Computed values

## Ba2RhNbO6 (P63/mmc)
r²SCAN results
CBM effective mass: 3.10 m_e

## Ca2AuN (R3m)
r²SCAN results
CBM effective mass: 0.19 m_e

## C20H16Cd2N10O16 (P-1)
r2SCAN+rVV10 results
CBM effective mass: 26.00 m_e

## RbK2CdCl5 (Immm)
r2SCAN+rVV10 results
CBM effective mass: 0.53 m_e

## SnGe7Te8 (R3m)
r2SCAN+rVV10 results
CBM effective mass: 0.23 m_e

## MnOF (Imma)
r2SCAN+U results
CBM effective mass: 0.91 m_e

## CdBeBr4 (P-42c)
r2SCAN+rVV10 results
CBM effective mass: 0.33 m_e

## KAuNpTe3 (Cmcm)
r2SCAN+rVV10 results
CBM effective mass: 3.70 m_e

## MgMn5Br12 (C2/m)
r2SCAN+U+rVV10 results
CBM effective mass: 1.60 m_e

## KMoCl6 (Cm)
r2SCAN+U+rVV10 results
CBM effective mass: 1.60 m_e

## K3CrO3F3 (R3)
r²SCAN results
CBM effective mass: 5.90 m_e

## RbPaVO5 (C2/c)
r²SCAN results
CBM effective mass: 3.40 m_e

## ScVO2Cl2 (Pmm2)
r2SCAN+U+rVV10 results
CBM effective mass: 3.50 m_e

## La2AgBiS5 (Pnma)
r²SCAN results
CBM effective mass: 1.60 m_e

## BaY2GeN4 (Cmcm)
r²SCAN results
CBM effective mass: 0.42 m_e

## NaLi6BiO6 (R-3m)
r²SCAN results
CBM effective mass: 0.53 m_e

## LaTi6O12 (Cm)
r2SCAN+U results
CBM effective mass: 6.00 m_e

## CsAtCl6 (R-3m)
r2SCAN+rVV10 results
CBM effective mass: 1.10 m_e

## NaEu(C2O4)(SO3)·3H2O (P-1)
r2SCAN+rVV10 results
CBM effective mass: 18.00 m_e

## K3SbBr6 (P21/c)
r2SCAN+rVV10 results
CBM effective mass: 2.00 m_e

## Bi4Mn3ScO12 (C2)
r2SCAN+U results
CBM effective mass: 4.00 m_e

## Cm2(CN2)NCl (Cmmm)
r²SCAN results
CBM effective mass: 1.20 m_e

## orthorhombic Y(CO3)(OH)
r²SCAN results
CBM effective mass: 5.20 m_e

## PbMnPaO6 (C2)
r²SCAN results
CBM effective mass: 1.50 m_e